First-principles data

Formula  Symmetry  experiment  Functional  G-modulus [GPa]  Modulus of elasticity [GPa]
ScOF  R3̄m  -  r2SCAN  69  183
KBe₂Bi₂  I4/mmm  -  r2SCAN  15  40
Y₂ThRu₆  C2/c  -  r2SCAN  32  91
YCBr  C2/m  -  r2SCAN+D4  16  40
WBO₃  C2/c  -  r2SCAN+U  128  327
Be₃SiAs₂Se₂  P4̄m2  -  r2SCAN  60  144
Na₄Au₂O  P4/nmm  -  r2SCAN  24  62
Lu₂ZrN₃  P3̄m1  -  r2SCAN  166  396
Y₃O₄I  P4/mmm  -  r2SCAN  26  70
Pd₆PH₂  P222₁  -  r2SCAN  44  121
Ga₈ON₇  P3m1  -  r2SCAN  94  241
FeRuP₈  C2  -  r2SCAN  123  289
Ca₃SnTe₄  R3̄m  -  r2SCAN+rVV10  27  66
TlAl₃As₄  Pmn2₁  -  r2SCAN+rVV10  37  94
In5Ga2N7  P31  -  r2SCAN  67  176
SrAl12O19  P63mc  -  r2SCAN  126  314
Na₂Li₁₀Sn₃Sb  P4/mmm  -  r2SCAN  22  52
SrWO4  P21/c  -  r2SCAN  23  61
beta-TaON  P21/c  -  r2SCAN  142  366
HfAuSn  F4̄3m  -  r2SCAN  25  69
NbMo₂TcGa₃Al₁₇  P312  -  r2SCAN  99  236
TiO2-II  Pbcn  TiO2 (phase not stated): Young's modulus 283 GPa (298 K, isotropic average from single-crystal elastic constants); TiO2 (rutile, P42/mnm): shear modulus 110 GPa (298 K)  r2SCAN+rVV10  96  253
ErCl3  Pnnm  -  r2SCAN+rVV10  13  32
HgZnSeS  I2₁2₁2₁  -  r2SCAN  22  59